{"compound": "β-Si3N4 (0001) with surface densities of 6.0 nm⁻² for NH2 and 6.0 nm⁻² for NH", "system": "N atom (in C2H10HfN3; bonded to 2 C and Hf; accepting an H bond from N) of the adsorbed product of the step N-Hf(NH2)(NMe2)2* + NH3 → N-Hf(NH2)2(NMe2)* + HNMe2 (earlier: Hf(NMe2)4 binds at N-H and loses NMe2 as HNMe2, then NH3 replaces the grafted group's NMe2 with NH2, releasing HNMe2), at a coverage of 0.67/nm²", "method": "PBEsol ΔSCF on r2SCAN+rVV10 geometries", "remark": "not checked against measurements; the product may have lower forms", "core-level N 1s binding-energy shift (relative to N bonded to 2 C and Hf in gaseous Hf(NMe2)4) [eV]": -1.70}
{"compound": "OH-terminated α-cristobalite SiO2(101) bearing 4.9 single Si–OH groups per square nanometer", "system": "N atom (in C6H20InN3; bonded to 2 C and In; accepting an H bond from O) of reacted In(NMe2)3 (turned into C6H20InN3 (with H2 from the slab, on O)), at a coverage of 0.61/nm²", "method": "PBEsol ΔSCF on r2SCAN+rVV10 geometries", "remark": "not checked against measurements; other products may be lower", "core-level N 1s binding-energy shift (relative to N bonded to 2 C and In in gaseous In(NMe2)3) [eV]": 0.83}
{"compound": "Si", "system": "N interstitial next to the N interstitial, charge 0, atom: N with 3 Si at 1.73 to 1.76 Å, part of the defect", "method": "PBEsol ΔSCF on r2SCAN geometries", "remark": "such values missed their lab check; one k-point can split like atoms by about 0.3 eV", "core-level N 1s binding-energy shift (relative to N on Si's site at charge -1) [eV]": -0.09}
{"compound": "GaN(10-10) (clean surface)", "system": "N atom (bonded to 2 H and C, and to Ga of the surface; donating an H bond to N) of intact adsorbed aniline, at a coverage of 1.01/nm²", "method": "r2SCAN ΔSCF on r2SCAN+rVV10 geometries", "remark": "not checked against measurements", "core-level N 1s binding-energy shift (relative to N bonded to 2 H and C in gaseous aniline) [eV]": 0.47, "initial-state part of the N 1s shift (relative to N bonded to 2 H and C in gaseous aniline) [eV]": 2.31, "final-state (screening) part of the N 1s shift (relative to N bonded to 2 H and C in gaseous aniline) [eV]": -1.84}
{"compound": "amorphous HfO2 with 6.7 OH groups/nm²", "system": "N atom (bonded to 2 C and Si) of intact adsorbed SiMe2(NMe2)2, at a coverage of 0.84/nm²", "method": "PBEsol ΔSCF on r2SCAN+rVV10 geometries", "remark": "not checked against measurements; one small patch, and a learned potential made the glass", "core-level N 1s binding-energy shift (relative to N bonded to 2 C and Si in gaseous SiMe2(NMe2)2) [eV]": -0.47}
{"compound": "bare AlN(10-10)", "system": "N atom (in C4H12NSi; bonded to 2 C and Si, and to Al of the surface) of reacted SiMe3(NMe2) (split into C4H12NSi (on Al and N) and CH3 (on Al)), coverage 1.08 per nm²", "method": "PBEsol ΔSCF on r2SCAN+rVV10 geometries", "remark": "not checked against measurements; other products may be lower", "core-level N 1s binding-energy shift (relative to N bonded to 2 C and Si in gaseous SiMe3(NMe2)) [eV]": 0.99}
{"compound": "bare Mo(110)", "system": "N atom (in C2H5N; bonded to 2 C, and to 2 Mo of the surface) of the adsorbed product of the step NMe2* → MeN=CH2* + H* (earlier: NMe2 is adsorbed alone), coverage 0.89 per nm²", "method": "PBEsol ΔSCF on r2SCAN+rVV10 geometries", "remark": "not checked against measurements; the product may have lower forms", "core-level N 1s binding-energy shift (relative to N bonded to H and 2 C in gaseous HNMe2, after adding the adsorbate-free surface's work function) [eV]": -1.61}